crystal; system; method; remark; shortest bond from adsorbate Cl to surface Hf [Å]; shortest bond from adsorbate Cl to surface O [Å]; largest change in Cl-Cl bond length on adsorption [Å]
Cl₂/m-HfO₂(001) (clean surface); non-dissociative adsorption, θ = 0.95 nm⁻²; r²SCAN+rVV10; "partly dissociated, with a bond stretched by over 18%; the surface is metastable, as it has a lower form; at best metastable, as a reacted form is lower in r2SCAN+rVV10; a bond of the surface opens"; 2.58; 1.89; 0.399